Computed values

Task: estimate the r²SCAN with semicore states result for the 24 Zn atoms in indium zinc oxide (amorphous, 2 In per 1 Zn) (quenched structure 8, no defects) (remark: such values missed their lab check; a learned potential made the glass).
Answer: mean absolute C_Q(⁶⁷Zn) (all sites) 20.7 MHz, average absolute ⁶⁷Zn NQCC (C_Q) across the 19 sites bonded to 4 O atoms 21.3 MHz and average absolute ⁶⁷Zn NQCC (C_Q) across the 5 sites bonded to 5 O atoms 18.5 MHz

Task: estimate the r²SCAN with semicore states result for the 12 Zn atoms in gallium zinc oxide (amorphous, 5 Ga per 1 Zn) (quenched structure 6, no defects) (remark: such values missed their lab check; a learned potential made the glass).
Answer: mean absolute C_Q(⁶⁷Zn) (all sites) 20.5 MHz, average absolute ⁶⁷Zn NQCC (C_Q) across the 6 sites bonded to 4 O atoms 17.8 MHz and average absolute ⁶⁷Zn NQCC (C_Q) across the 4 sites bonded to 5 O atoms 22.2 MHz

Task: estimate the DFT-r2SCAN result for indium zinc oxide (amorphous, 1 In per 3 Zn) (pristine) (remark: such values missed their lab check; a learned potential made the glass).
Answer: maximum mean magnitude of the ⁶⁷Zn nuclear quadrupole coupling constant C_Q over 7 quenched samples 21.4 MHz and 1σ inter-sample scatter of the mean ⁶⁷Zn NQCC magnitude, C_Q, over 7 quenched models 0.9 MHz